PET-OMat-S (machine-learned potential) run on Ca₃Au₃PSb₂ [P6̄2m, No. 189] finished: heat of formation = -0.72 eV per atom
DFT (PBEsol) run on Fe₅GaSn₂ [Cmmm, No. 65] finished: calculated E_gap = 0.00 eV